DFT results

compound  space group  system  functional  valence band maximum below the vacuum level [eV]
In2GaAsSb2  I-4m2  (100) surface, 8.8 Å film  mBEEF  4.90
potassium palladium sulfide (K₂PdS₂)  Immm  (100) facet, d_slab = 10.8 Å  HISS  3.07